Simulation summary

PBEsol gives the (11-20) surface of Al2CTe (R3m) (9.2 Å film) an ionization potential (IP) of 4.49 eV.
PBE+D3(BJ) gives rhombohedral Pt2STe (R3m, rhombohedral) an average volume per atom of 19.6 A^3/atom.
r²SCAN predicts that the orthorhombic HfNZr (100) surface (Cmmm, orthorhombic) (15.0 Å slab) has a mean NN distance of 2.222 Å, a slab thickness d between the centres of the outermost atoms of 14.04 Å and a closest atom–atom distance of 2.141 Å.
PBE+D3(BJ) predicts that monoclinic BiCdClO2 (P21/m, monoclinic) has a bulk modulus K of 46 GPa.
PET-OMat-S (machine-learned potential) gives monoclinic Co2IrNi (P21/m, monoclinic) a G_VRH of 108.7 GPa, an isotropic Young's modulus in the Voigt–Reuss–Hill (VRH) scheme of 276.5 GPa, a Poisson's ratio (Voigt–Reuss–Hill average) of 0.272, a longitudinal acoustic velocity (polycrystalline average) of 5.197 km/s, an isotropic aggregate VS of 2.910 km/s and a ΘD (elastic) of 422.1 K.
MACE-MPA-0 (machine-learned potential) gives Co3PtGeSi3 (R3) a G_VRH of 69.87 GPa, an isotropic Young's modulus in the Voigt–Reuss–Hill (VRH) scheme of 188.5 GPa, an elastic stiffness c11 of 304.4 GPa, an elastic stiffness c12 of 160.7 GPa, an elastic stiffness c13 of 152.3 GPa and an elastic stiffness c33 of 333.7 GPa.
GLLB-SC predicts that a freestanding sheet of monoclinic S3SeSn2 (Cm, monoclinic) (number of layers: 2) has a direction-averaged hole mass mh (harmonic mean) of 0.469 m0.
LDA gives P substituting for Si (site 4 of 5) in Sn3Si5 (R3m) (under +1.6% of biaxial strain in the (0001) plane, 1 in 20) a substitution energy of 0.22 eV.
PBE gives the tetragonal BaHf2O6Sr (100) surface (I-42m, tetragonal) (11.7 Å slab) an ionization potential (IP) of 5.75 eV.
PBE gives Ni3Cu2Al5 (P4/mmm) a N(E) within ~0.2 eV of EF of 0.276 states/eV per atom, a G_VRH of 67.18 GPa, an isotropic Young's modulus in the Voigt–Reuss–Hill (VRH) scheme of 174.3 GPa, an elastic stiffness c11 of 201.8 GPa, an elastic stiffness c12 of 112.1 GPa and an elastic stiffness c13 of 125.7 GPa.
r²SCAN+rVV10 gives a freestanding sheet of rhombohedral GaInSe2 (R3m, rhombohedral) (number of layers: 2) (remark: doubtful) an E_vac − E_CBM of 4.23 eV.
PBE predicts that Se7S (I4/mmm) (remark: doubtful: the cell and its end members may not have kept one structure) has a mixing enthalpy (reference states: S and Se, both in space group Cmmm) of 4.098 meV per atom.